Calculated properties

Compound, Space group, Functional, Remark, top zone-centre optical mode [cm^-1]
Rb5AuSe3, P-62m, PET-MAD-S 1.6 (machine-learned potential), without LO-TO splitting, 155
Al2CoNi2Ti, Amm2, EAM (force field), doubtful: it relaxed to a cell whose proportions differ from the given one's by over 8%; without LO-TO splitting, 328